Calculated properties

Mg3CuO4 (Pm-3m) by WC (remark: doubtful: it includes the strain energy of another functional's geometry) → MgO–CuO mixing energy (Fm-3m endmembers as reference) -23.65 meV/atom